First-principles data

r2SCAN-D4//ωB97X-D3(BJ) gives the post-reaction complex for the gas-phase ligand metathesis SnCl$_4$ + Ga(CH$_3$)$_3$ → Sn(CH$_3$)Cl$_3$ + Ga(CH$_3$)$_2$Cl (calculated as a singlet) (remark: not checked against measurements) an enthalpy at 298 K relative to the separated reactants of -129.1 kJ/mol.

r2SCAN meta-GGA gives a vacancy of Te next to a vacancy of Te in zinc-blende CdTe in F-43m (charge +2) a Bader charge of Cd (mean over 2 atoms 5.1 Å from the defect's centre) of 0.59 e, a Bader charge of Cd (mean over 2 atoms 5.3 Å from the defect's centre) of 0.61 e, a Bader charge of Te (mean over 2 atoms 5.4 Å from the defect's centre) of -0.59 e, a Bader charge of Cd (one atom 5.7 Å from the defect's centre) of 0.57 e, a Bader charge of Te (one atom 6.4 Å from the defect's centre) of -0.58 e and a Bader charge of Te (one atom 6.9 Å from the defect's centre) of -0.58 e.

optB88-vdW//rev-vdW-DF2 gives atomic Cl adsorbed on Co/Si-terminated CoSi(100) precovered with 3.2 Me-amd per nm² (1.56 nm² cell, Me-amd: N,N'-dimethylacetamidinate) (remark: the same calculation in rev-vdW-DF2 missed its lab check on clean surfaces; the layer rearranges into a lower form than its reference) an adsorption energy (negative if bound) of -3.66 eV.

HSE06 hybrid DFT gives Y on Zr's site next to a vacancy of O in HfZrO4 in Pc (polar orthorhombic phase, Hf and Zr in alternate (001) planes, charge +2, spin 1/2, on the O site with 1 Hf and 2 Zr at a mean 2.11 Å, about C1 symmetry, nucleus: O with 2 Hf at 2.11 to 2.14 Å, 1 O at 2.30 Å and 1 Y at 2.35 Å, with the most spin) an isotropic ¹⁷O hyperfine coupling a of -57.3 MHz, an axial ¹⁷O hyperfine coupling b (A∥ = a + 2b) of -89.6 MHz, a quadrupole coupling eQVzz/h of ¹⁷O of -9.32 MHz, a field-gradient asymmetry η of 0.15, a net spin on the atom (in its Voronoi cell) of 0.568 electrons and a net s spin on the atom (in its PAW sphere) of 0.011 electrons.

r2SCAN meta-GGA predicts that cleavage on the (101) plane of TiO2 in P42/mnm (rutile-type structure, cut between atomic planes 0.97 Å apart, with O outermost on both sides) has a traction (at a rigid opening of 0.15 Å) of 23.2 GPa, a traction (at a rigid opening of 0.3 Å) of 32.2 GPa, a traction (at a rigid opening of 0.41 Å) of 33.7 GPa, a traction (at a rigid opening of 0.45 Å) of 33.5 GPa, a traction (at a rigid opening of 0.6 Å) of 31.0 GPa and a traction (at a rigid opening of 0.8 Å) of 25.6 GPa.

rev-vdW-DF2//r2SCAN+rVV10 predicts that the reaction O-GeH3* + NH3 → O-GeH2(NH2)* + H2 (co-reactant's ligand exchange; following O-H* + Ge2H6 → O-GeH3* + GeH4; the grafted Ge is bonded to one O of the surface; GeH3 = germyl) on (101)-oriented alpha-cristobalite SiO$_2$ with a silanol number of 4.9 OH/nm2 (all single silanols) (periodic cell with a 1.63 nm² cross section) (remark: not checked against measurements) has an adsorption energy before reaction (negative if bound) of -0.70 eV, a reaction energy (from the separated reactants to the separated products) of -0.38 eV, a reaction energy (from the separated reactants to the adsorbed products, before desorption) of -0.44 eV and a desorption energy of the gaseous product of 0.06 eV.

transition-state theory with Eckart tunneling on PBE0-D3(BJ)//ωB97X-D3(BJ) predicts that the gas-phase protolysis Pt(acac)2 + (CH3)2NNH2 → Pt(CH3N(CH3)NH)(acac) + Hacac (Hacac: acetylacetone (enol), acac: acetylacetonate) (remark: the same calculation in ωB97M-V missed its lab check on rates; part of the path wasn't followed, so the barrier may be higher) has a log10 of the rate constant in cm³ molecule⁻¹ s⁻¹ (100 °C, high-pressure limit) of -27.4, a log10 of the rate constant in cm³ molecule⁻¹ s⁻¹ (200 °C, high-pressure limit) of -24.8, a log10 of the rate constant in cm³ molecule⁻¹ s⁻¹ (300 °C, high-pressure limit) of -23.1 and a log10 of the rate constant in cm³ molecule⁻¹ s⁻¹ (400 °C, high-pressure limit) of -21.9.

ωB97X-D3(BJ) gives vapor-phase SiF$_2$ insertion into a bond of W(CH$_3$)$_6$ producing W(SiF$_2$CH$_3$)(CH$_3$)$_5$ a reaction entropy at 298 K and 1 bar of -168.9 J/(mol K) and a zero-point contribution to the reaction enthalpy of 7.8 kJ/mol.

HSE06 on r2SCAN+rVV10 geometries predicts that Gd-substituted polar orthorhombic Hf$_{0.5}$Zr$_{0.5}$O$_2$ with Gd on 12.5% of cation sites and 3.12% of the O sites vacant to compensate it ((111) film, ε$_{xx}$ = ε$_{yy}$ = +2%, single SQS cell (Hf$_{14}$Zr$_{14}$Gd$_4$O$_{62}$), lowest unconstrained switching pathway found, 32 f.u. switched) (remark: not checked against measurements; the polar phase is strongly distorted) has a switching barrier of 53.8 meV per formula unit.

rev-vdW-DF2 predicts that the reaction Sc(Me-amd)Cp2* → ScCp2* + Me-amd* on Sc/Si-terminated ScSi(010) (axes c < a < b) (Me-amd: N,N'-dimethylacetamidinate) (remark: this method puts whole depositions too far uphill; an adsorbate's ring lies on the surface, and has nearly left its metal) has a reaction energy (each species adsorbed separately) of -0.17 eV.

r2SCAN+rVV10 gives a loss peak (mostly the Si-H stretch of SiH bonded to three Si) in the infrared difference spectrum (after less before, reacting groups only, field normal to the surface, 20 cm-1 line width) of the step Si-H* + SiPh(OMe)3 → Si-SiPh(OMe)2* + MeOH on H/Si(100)-(2×1) at 1 ML coverage (one H on each dimerized Si) (lateral cell size 1.2 nm²) (remark: the product may have lower forms) a harmonic wavenumber of 2156 cm-1.

DD-PBE0 gives interstitial O in amorphous In-Ga-Zn-O with an In:Ga:Zn atomic ratio of 1:2:1 (at a site where it rests at charge 0 as a peroxide ion, with O bonded to Ga at 1.91 Å, Zn at 1.94 Å, and O bonded to Ga at 1.87 Å, Fermi level at the conduction band minimum, against ½O2) (remark: a learned potential made the glass; not checked against measurements, and a related check on crystals missed; one site in one model; includes a lasting rearrangement of the glass) a formation energy (charge -2) of -2.38 eV.